First-principles data

r2SCAN run on Ba2Pt5Ga4 in Fmmm finished: heat of formation = -0.9 eV atom⁻¹
r2SCAN run on Ni2IrCu in Pmm2 finished: calculated band gap with SOC = 0.00 eV
r²SCAN+rVV10 run on MnSnS4 in P2/m finished: conduction-band effective mass = 0.72 m_e
r2SCAN run on Sc2HfPt3 in Immm finished: DOS at the Fermi level = 0.51 per eV per atom
r²SCAN+rVV10 run on Ba3As2S8 in P-3m1 finished: Pugh's ratio B/G = 1.92, longitudinal speed of sound = 4.06 km/s, transverse elastic wave velocity v_t = 2.25 km/s, average sound velocity = 2.51 km/s, T_Debye = 251 K, minimum lattice thermal conductivity = 0.54 W/(m·K)
r2SCAN run on SrMnCoAs2 in I-4m2 finished: largest sphere-integrated spin magnetisation = 3.61 μB
r2SCAN run on HfNi9Ga2 in P4/mmm finished: free-carrier plasma frequency = 2.74 eV, r.m.s. Fermi speed = 2.28 ×10⁵ m/s, figure of merit ρ_0λ = 19.0 ×10⁻¹⁶ Ω m², ω_p,min = 2.31 eV, highest plasma frequency ω_p in any direction = 2.93 eV, ρλ product along the best axis = 16.3 ×10⁻¹⁶ Ω m²
r2SCAN run on AgAlS2 in Pna21 finished: splitting of the top two valence bands = 0.00 eV
r2SCAN run on Pd6AgAu5 in P2/m finished: volume = 16 A^3/atom
r²SCAN+rVV10 run on K3Sm2AcTe6 in C2/m finished: heat of formation = -1.7 eV atom⁻¹
r2SCAN run on Ta2MoGa in P4/mmm finished: volume-normalised absorption cross-section of a small spherical particle in water over 400–700 nm = 9.1 μm²/μm³, volume-normalised absorption cross-section of a small spherical particle in water over 700–1350 nm = 3.8 μm²/μm³
r²SCAN+rVV10 run on C12H19NO6 in P21 finished: splitting of the top two valence bands = 0.18 eV
r2SCAN run on HfRhPtIn in F-43m finished: free-carrier plasma frequency = 5.20 eV, r.m.s. Fermi speed = 5.92 ×10⁵ m/s, figure of merit ρ_0λ = 11.0 ×10⁻¹⁶ Ω m²
r²SCAN+rVV10 run on ZrI3 (zirconium(III) iodide) in P6_3/mcm finished: average QTAIM atomic volume of Zr = 15.3 Å^3, average QTAIM atomic volume of I = 45.3 Å^3
r²SCAN+U shifted to the HSE06 gap run on AlVO3 in P2_1/m finished: lowest photon energy with direct absorption coefficient α_dir ≥ 1 μm⁻¹ = 3.58 eV, calculated absorption onset relative to the band gap = 0.06 eV, lowest photon energy with direct absorption coefficient α_dir ≥ 10 μm⁻¹ = 5.18 eV, linear absorption coefficient (direct transitions, 589 nm) = 0.00 per μm, theoretical maximum power conversion efficiency of a 0.5 μm thick solar cell from direct absorption = 0.8 %
r2SCAN run on RuRh5Al6 in Immm finished: interband ε_2 at 3 eV = 12, interband ε_2 at 5 eV = 5.1
r2SCAN run on K2TaNbO6 in P4mm finished: convex hull distance ΔE_hull = 2 meV per atom, energy of cohesion = 6.16 eV atom⁻¹, density = 5.80 g/cm3, formation enthalpy with spin-orbit coupling = -2.849 eV atom⁻¹
r²SCAN+rVV10 run on ZnInAlSe4 in I-4 finished: m* of holes parallel to the (001) plane = 0.87 m_e, effective mass of holes in the c direction = 0.88 m_e
r2SCAN run on MnPd3Zn2 in P4/mmm finished: total magnetic moment per atom = 0.0 μB per atom
r2SCAN run on MgInSn in P2/m finished: ε_1 at 633 nm = -33, imaginary part of the dielectric function at 633 nm = 15
r²SCAN+rVV10 shifted to the HSE06 gap run on Rb2CaThSe4 in P2/m finished: zero-frequency electronic refractive index = 2.21, electronic dielectric constant = 4.87, refractive index at 589 nm = 2.34, long-wavelength Δn = 0.105, 589 nm birefringence = 0.137, Abbe value = 12
r2SCAN run on HfFeRhSn in F-43m (remark: metallic, and in good metals electrons carry most of the heat) finished: Pugh's ratio B/G = 2.24, longitudinal speed of sound = 4.77 km/s, transverse elastic wave velocity v_t = 2.53 km/s, average sound velocity = 2.82 km/s, T_Debye = 332 K, minimum lattice thermal conductivity = 0.85 W/(m·K)
r²SCAN+rVV10 run on PbSnSe2 in P4/mmm finished: interband ε_2 at 3 eV = 27, interband ε_2 at 5 eV = 4.2
r2SCAN run on SrPdCr2O8 in P-3 finished: m_e* (DOS) = 11 m_e, effective density of states at the conduction band edge at 300 K = 8.7e+20 cm⁻³, energy of the next same-spin conduction band above the lowest conduction band = 0.03 eV, ΔE from CBM to opposite-spin CBM = 0.51 eV, m_h* = 4.9 m_e, hole DOS mass m_dh = 5.6 m_e
r²SCAN+rVV10 run on SrCaSb4 in Pm, 121Sb Mössbauer spectrum finished: average Mössbauer isomer shift (IS) referenced to InSb = -1.17 mm/s
r²SCAN+rVV10 run on HgCd2Te2Se in Cmc2_1 finished: m_e*[001] = 0.061 m_e, b-axis electron effective mass = 0.066 m_e, electron mass parallel to the a-axis = 0.074 m_e
r2SCAN run on Y5Ni2 in C2/c finished: shear modulus μ = 17.9 GPa, modulus of elasticity = 48.4 GPa, Poisson's ratio = 0.35, density = 5.20 g/cm3, bulk modulus of elasticity = 54.8 GPa, universal anisotropy index (5G_V/G_R + K_V/K_R − 6) = 1.1
r²SCAN+rVV10 run on Sr2BiAs2 in P4/mbm finished: spectral position of the reflectivity minimum = 570 nm, reflectance at the dip minimum = 44 %
r²SCAN+U+rVV10 shifted to the HSE06 gap run on ordered TiI1.5Br1.5 in P-62m finished: zero-frequency electronic refractive index = 2.19, electronic dielectric constant = 4.80, refractive index at 589 nm = 2.38, long-wavelength Δn = 0.135, 589 nm birefringence = 0.166, lowest photon energy with direct absorption coefficient α_dir ≥ 1 μm⁻¹ = 2.37 eV
r²SCAN+rVV10 run on NpHI2 in Cm finished: hole DOS mass m_dh = 20 m_e, effective valence band density of states (300 K) = 2.2e+21 cm⁻³, separation of the two highest valence bands in the VBM spin channel = 0.00 eV
r²SCAN+U run on GdCrSeO6 in P-31c finished: average QTAIM atomic volume of Gd = 14.9 Å^3, average QTAIM atomic volume of Cr = 7.6 Å^3, average QTAIM atomic volume of Se = 6.2 Å^3, average QTAIM atomic volume of O = 12.8 Å^3
r2SCAN run on BaLa2Si6 in P6/mmm finished: silicon 3p occupation number per atom = 2.9, occupied Si 3p band center relative to the Fermi level = -3.79 eV